Within r²SCAN+rVV10, rhombohedral YAuTe2 (R3m) is found to have an n-type DOS effective mass of 1.1 m_e, a CB effective density of states at room temperature of 3e+19 cm^-3, a gap to the next-higher conduction band of 1.21 eV, an effective mass of a hole (m*h) of 0.44 m_e, a mdh* of 0.97 m_e and an effective density of states in the valence band at room temperature of 2.4e+19 cm^-3.
TiRu4Ga3 (I4/mmm) was studied in DFT (r2SCAN), where its ΔEf equals -0.54 eV per atom.
Within DFT (r2SCAN), InTa3S6 (P63/mcm) is found to have an interband ε2 at 0.5 eV of 3.3, an interband ε2 at 0.75 eV of 6.0, an interband ε2 at 1 eV of 2.1, an interband ε2 at 1.25 eV of 0.83, an interband ε2 at 1.5 eV of 0.49 and an interband ε2 at 2 eV of 1.2.
Within r²SCAN+rVV10, Rb3CuS2 (R-3c) is found to have an electron eff. mass (ab plane) of 0.50 m_e and a me* along c of 0.35 m_e.